Simulation summary

Compound	Symmetry	Method	Formation energy [eV per atom]
MgCdSi2As4	I-4	DFT (LDA)	-0.20